Computed values

formula  space group  system  method  remark  result
rutile tin dioxide  -  Er replacing Sn  DD-RSH-CAM  -  d<sub>min</sub>(Er–O), q = +1 2.08 Å; Er off-site displacement, q = +1 0.40 Å; d<sub>min</sub>(Er–O), q = 0 2.13 Å; Er off-site displacement, q = 0 0.17 Å; d<sub>min</sub>(Er–O), q = -1 2.20 Å; Er off-site displacement, q = -1 0.00 Å
the gas-phase dissociative electron attachment e⁻ + PMe2Ph → PMePh + CH3⁻  -  -  ωB97M-V//ωB97X-D3(BJ)  not checked against measurements  0 K thermochemical limit for the reaction 2.94 eV
a parallel bilayer of SnS2 on HfS2 in AbC BcA stacking  -  sites lettered from the bottom, anions in capitals, strained to a common lattice  HSE06 on r2SCAN+rVV10 geometries  not checked against measurements  zone-center VBM energy with the top-side vacuum level set to zero -7.089 eV; contribution of layer 1 from the bottom to the valence band maximum 99 %; contribution of layer 2 from the bottom to the valence band maximum 1 %; CB edge position (M point) vs. top vacuum level -5.057 eV; proportion of the conduction-band-edge state localised in layer 1 from the bottom 62 %; proportion of the conduction-band-edge state localised in layer 2 from the bottom 38 %
amorphous In-Ga-Zn-O (In:Ga:Zn = 3:1:2)  -  O atom (bonded to 2 In and 2 Zn; to 3 In and 1 Zn without the defect; 2.64 Å from the defect) at an O vacancy holding one H (charge +1; as H on metal; the missing O was bonded to 3 In and 1 Zn; nearest metals Zn at 1.7 Å, In at 2.2 Å, In at 2.5 Å, In at 2.6 Å and In at 3.4 Å)  r2SCAN meta-GGA  such values missed their lab check; a learned potential made the glass; includes a lasting rearrangement of the glass  ¹⁷O NMR quadrupolar coupling parameter C_Q 3.13 MHz; η (EFG) 0.41
zinc telluride  F-43m  oxygen replacing tellurium at the intrinsic stacking fault on the (111) plane, charge 0  HSE06 on r2SCAN geometries  not checked against measurements  ΔE<sub>seg</sub> (site adjacent to the fault plane, nearest position, negative = segregation favored) -0.009 eV; segregation energy at the lowest-energy site near the fault (negative = bound) -0.012 eV
pristine (0001) facet of α-phase Al<sub>2</sub>O<sub>3</sub>  -  C atom (bonded to 3 H and C; one of 4 alike) of intact adsorbed SiH3(NiPr2), coverage 0.73 per nm²  r2SCAN ΔSCF on r2SCAN+rVV10 geometries  its lab check passed, but had no case like this; at best metastable, as a reacted form is lower  C 1s binding energy (referenced to the vacuum level of the adsorbate-free surface, calibrated to one measured line) 289.82 eV
low-cristobalite SiO<sub>2</sub>(101) (single-silanol coverage: 4.9 nm⁻²)  -  band of the antisymmetric deformation of SiH3 bonded to O (2 modes per cell) at the reacting site after the step O-H* + SiH3(NiPr2) → O-SiH3* + HNiPr2, 1.6 nm² cell  DFT (PBEsol)  not checked against measurements; the product may have lower forms; rough, from few k-points  in-plane IR intensity per cell (x + y) 120 km/mol
a-TiO<sub>2</sub> (4.1 OH/nm²)  -  bis(ethylcyclopentadienyl)ruthenium adsorbed on a full inhibitor layer of acetylacetone (enol) (bound by Hacac + OH* → C5H7O2* + H2O; 2.0 per nm²), less one molecule per cell,, 1.46 nm² cell  rev-vdW-DF2//r2SCAN+rVV10  not checked against measurements; one patch of a glass that a learned potential made  molecular adsorption energy (negative if bound) -0.86 eV